Simulation summary

## a free-standing (-111) film of 6 cation layers cut from monoclinic (P21/c) ZrO2, bare, doped with 1 N for O and 1 F for O per 44 Å² cell, dopants in the second cation layer
LDA on r2SCAN+rVV10 geometries results
remark: not checked against measurements
solution energy (taking up HF and NH3 and giving off H2O): 1.449 eV per N
change on doping in the vacuum-level step (face near the dopants minus far face): 0.08 eV